Calculated properties

NaSnS₂ (R3̄m, no. 166) (r2SCAN structure) was studied in r2SCAN with spin–orbit coupling + Boltzmann transport with a constant relaxation time (remark: the same calculation in r2SCAN missed its lab check on Hall coefficients for a constant mean free path; the lattice has imaginary phonons at 295 K in one or more functionals; a component's sign depends on the scattering that is assumed; so anisotropic that a polycrystal's value can lie far from the mean), where its ordinary RH at 295 K (H ∥ a, low-field limit, negative if electron-like) equals -3.30 ×10⁻¹⁰ m³/C, its ordinary weak-field Hall coefficient at 295 K with the field along the c axis (negative for electron-like carriers) equals -6.47 ×10⁻¹⁰ m³/C and its low-field ordinary Hall constant at 295 K, averaged over field directions (positive if hole-like) equals -4.36 ×10⁻¹⁰ m³/C.

Within HSE06 + Boltzmann transport with a constant mean free path, ZrIn₃ (I4/mmm, no. 139) (r2SCAN structure) (remark: the same calculation in r2SCAN missed its lab check; so anisotropic that a polycrystal's value can lie far from the mean) is found to have an ordinary RH at 295 K (H ∥ a, low-field limit, negative if electron-like) of -1.36 ×10⁻¹⁰ m³/C, an ordinary weak-field Hall coefficient at 295 K with the field along the c axis (negative for electron-like carriers) of -1.17 ×10⁻¹⁰ m³/C and a low-field ordinary Hall constant at 295 K, averaged over field directions (positive if hole-like) of -1.30 ×10⁻¹⁰ m³/C.

Within r2SCAN + Boltzmann transport with a constant mean free path, Hf3Ni2Si3 (Cmcm) (r2SCAN structure, axes a < b < c) (remark: this method missed its lab check) is found to have an ordinary RH at 295 K (H ∥ a, low-field limit, negative if electron-like) of -1.01 ×10⁻¹⁰ m³/C, a low-field Hall coefficient R0 for H ∥ b at T = 295 K of 1.75 ×10⁻¹⁰ m³/C, an ordinary weak-field Hall coefficient at 295 K with the field along the c axis (negative for electron-like carriers) of 6.44 ×10⁻¹⁰ m³/C and a low-field ordinary Hall constant at 295 K, averaged over field directions (positive if hole-like) of 2.40 ×10⁻¹⁰ m³/C.

Within r2SCAN with spin–orbit coupling + Boltzmann transport with a constant relaxation time, shandite-type Ni3Sn2S2 (R-3m) (r2SCAN structure) (remark: the same calculation in r2SCAN missed its lab check on Hall coefficients for a constant mean free path) is found to have an ordinary RH at 295 K (H ∥ a, low-field limit, negative if electron-like) of -7.30 ×10⁻¹⁰ m³/C, an ordinary weak-field Hall coefficient at 295 K with the field along the c axis (negative for electron-like carriers) of -11.7 ×10⁻¹⁰ m³/C and a low-field ordinary Hall constant at 295 K, averaged over field directions (positive if hole-like) of -8.76 ×10⁻¹⁰ m³/C.

rock-salt NbC (Fm-3m) (r2SCAN structure) was studied in r2SCAN with spin–orbit coupling + Boltzmann transport with a constant mean free path (remark: the same calculation in r2SCAN missed its lab check), where its ordinary Hall coefficient for ωcτ ≪ 1 at 295 K (RH < 0 for electrons) equals -0.914 ×10⁻¹⁰ m³/C.

Within LAK + Boltzmann transport with a constant mean free path, orthorhombic tungsten diphosphide (r2SCAN structure, axes a < c < b) (remark: the same calculation in r2SCAN missed its lab check; a component's sign depends on the scattering that is assumed; so anisotropic that a polycrystal's value can lie far from the mean) is found to have an ordinary RH at 295 K (H ∥ a, low-field limit, negative if electron-like) of -4.97 ×10⁻¹⁰ m³/C, a low-field Hall coefficient R0 for H ∥ b at T = 295 K of 4.29 ×10⁻¹⁰ m³/C, an ordinary weak-field Hall coefficient at 295 K with the field along the c axis (negative for electron-like carriers) of -19.0 ×10⁻¹⁰ m³/C and a low-field ordinary Hall constant at 295 K, averaged over field directions (positive if hole-like) of -6.57 ×10⁻¹⁰ m³/C.

Zr5ZnSb3 (P63/mcm) (r2SCAN structure) was studied in PBEsol + Boltzmann transport with a constant mean free path (remark: the same calculation in r2SCAN missed its lab check), where its ordinary RH at 295 K (H ∥ a, low-field limit, negative if electron-like) equals 5.43 ×10⁻¹⁰ m³/C, its ordinary weak-field Hall coefficient at 295 K with the field along the c axis (negative for electron-like carriers) equals -18.0 ×10⁻¹⁰ m³/C and its low-field ordinary Hall constant at 295 K, averaged over field directions (positive if hole-like) equals -2.38 ×10⁻¹⁰ m³/C.

Y₅Ge₃ (P6₃/mcm, no. 193) (r2SCAN structure) was studied in PBEsol + Boltzmann transport with a constant relaxation time (remark: the same calculation in r2SCAN missed its lab check on Hall coefficients for a constant mean free path), where its ordinary RH at 295 K (H ∥ a, low-field limit, negative if electron-like) equals -21.2 ×10⁻¹⁰ m³/C, its ordinary weak-field Hall coefficient at 295 K with the field along the c axis (negative for electron-like carriers) equals -29.1 ×10⁻¹⁰ m³/C and its low-field ordinary Hall constant at 295 K, averaged over field directions (positive if hole-like) equals -23.8 ×10⁻¹⁰ m³/C.

Within r2SCAN + Boltzmann transport with a constant relaxation time, LiPdGa₂ (Fm3̄m, no. 225) (r2SCAN structure) (remark: this method missed its lab check on Hall coefficients for a constant mean free path) is found to have an ordinary Hall coefficient for ωcτ ≪ 1 at 295 K (RH < 0 for electrons) of 1.25 ×10⁻¹⁰ m³/C.

LuAlB4 (Pbam) (r2SCAN structure, axes c < a < b) was studied in r2SCAN with spin–orbit coupling + Boltzmann transport with a constant mean free path (remark: the same calculation in r2SCAN missed its lab check; the mean Hall coefficient's sign depends on the scattering that is assumed; so anisotropic that a polycrystal's value can lie far from the mean), where its ordinary RH at 295 K (H ∥ a, low-field limit, negative if electron-like) equals 5.11 ×10⁻¹⁰ m³/C, its low-field Hall coefficient R0 for H ∥ b at T = 295 K equals -1.67 ×10⁻¹⁰ m³/C, its ordinary weak-field Hall coefficient at 295 K with the field along the c axis (negative for electron-like carriers) equals -4.31 ×10⁻¹⁰ m³/C and its low-field ordinary Hall constant at 295 K, averaged over field directions (positive if hole-like) equals -0.291 ×10⁻¹⁰ m³/C.

Rh5Si3 (Pbam) (r2SCAN structure, axes c < a < b) was studied in r2SCAN with spin–orbit coupling + Boltzmann transport with a constant mean free path (remark: the same calculation in r2SCAN missed its lab check), where its ordinary RH at 295 K (H ∥ a, low-field limit, negative if electron-like) equals 4.77 ×10⁻¹⁰ m³/C, its low-field Hall coefficient R0 for H ∥ b at T = 295 K equals 2.70 ×10⁻¹⁰ m³/C, its ordinary weak-field Hall coefficient at 295 K with the field along the c axis (negative for electron-like carriers) equals -0.423 ×10⁻¹⁰ m³/C and its low-field ordinary Hall constant at 295 K, averaged over field directions (positive if hole-like) equals 2.35 ×10⁻¹⁰ m³/C.

α2-Au₃Zn (r2SCAN structure, axes c < b < a) was studied in r2SCAN with spin–orbit coupling + Boltzmann transport with a constant relaxation time (remark: the same calculation in r2SCAN missed its lab check on Hall coefficients for a constant mean free path), where its ordinary RH at 295 K (H ∥ a, low-field limit, negative if electron-like) equals 0.338 ×10⁻¹⁰ m³/C, its low-field Hall coefficient R0 for H ∥ b at T = 295 K equals 6.21 ×10⁻¹⁰ m³/C, its ordinary weak-field Hall coefficient at 295 K with the field along the c axis (negative for electron-like carriers) equals 5.03 ×10⁻¹⁰ m³/C and its low-field ordinary Hall constant at 295 K, averaged over field directions (positive if hole-like) equals 3.86 ×10⁻¹⁰ m³/C.

CoBe₁₂ (I4/mmm, no. 139) (r2SCAN structure) was studied in r2SCAN + Boltzmann transport with a constant relaxation time (remark: this method missed its lab check on Hall coefficients for a constant mean free path), where its ordinary RH at 295 K (H ∥ a, low-field limit, negative if electron-like) equals 7.12 ×10⁻¹⁰ m³/C, its ordinary weak-field Hall coefficient at 295 K with the field along the c axis (negative for electron-like carriers) equals -1.16 ×10⁻¹⁰ m³/C and its low-field ordinary Hall constant at 295 K, averaged over field directions (positive if hole-like) equals 4.36 ×10⁻¹⁰ m³/C.

Within HSE06 + Boltzmann transport with a constant relaxation time, Pd₂Sn (Pnma, no. 62) (r2SCAN structure, axes b < a < c) (remark: the same calculation in r2SCAN missed its lab check on Hall coefficients for a constant mean free path; a component's sign depends on the scattering that is assumed) is found to have an ordinary RH at 295 K (H ∥ a, low-field limit, negative if electron-like) of 0.690 ×10⁻¹⁰ m³/C, a low-field Hall coefficient R0 for H ∥ b at T = 295 K of -3.04 ×10⁻¹⁰ m³/C, an ordinary weak-field Hall coefficient at 295 K with the field along the c axis (negative for electron-like carriers) of 1.88 ×10⁻¹⁰ m³/C and a low-field ordinary Hall constant at 295 K, averaged over field directions (positive if hole-like) of -0.156 ×10⁻¹⁰ m³/C.

PdTl2 (I4/mcm) (r2SCAN structure) was studied in LAK + Boltzmann transport with a constant mean free path (remark: the same calculation in r2SCAN missed its lab check; the mean Hall coefficient's sign depends on the scattering that is assumed), where its ordinary RH at 295 K (H ∥ a, low-field limit, negative if electron-like) equals -1.51 ×10⁻¹⁰ m³/C, its ordinary weak-field Hall coefficient at 295 K with the field along the c axis (negative for electron-like carriers) equals -1.80 ×10⁻¹⁰ m³/C and its low-field ordinary Hall constant at 295 K, averaged over field directions (positive if hole-like) equals -1.61 ×10⁻¹⁰ m³/C.

Pt₂CdZn (P4/mmm, no. 123) was studied in PBEsol + Boltzmann transport with electron-phonon scattering (remark: the same calculation in r2SCAN missed its lab check on Hall coefficients for a constant mean free path), where its ordinary RH at 295 K (H ∥ a, low-field limit, negative if electron-like) equals 0.118 ×10⁻¹⁰ m³/C, its ordinary weak-field Hall coefficient at 295 K with the field along the c axis (negative for electron-like carriers) equals 1.70 ×10⁻¹⁰ m³/C, its low-field ordinary Hall constant at 295 K, averaged over field directions (positive if hole-like) equals 0.647 ×10⁻¹⁰ m³/C and its phonon-limited Hall mobility at 295 K from direction-averaged transport coefficients equals 20 cm²/Vs.